Simulation summary

* ordered Ba₀.₅Sr₀.₅Cu [P6̄m2, hexagonal]: r²SCAN+rVV10 quadrupole coupling size (Sr) 4.32 MHz, highest NQR line (Sr) 0.719 MHz
* barium silver gallium germanide Ba₂Ag₃GaGe₄ [P4̄m2, tetragonal]: DFT-r2SCAN quadrupole coupling size (Ga) 13.8 MHz, highest NQR line (Ga) 6.90 MHz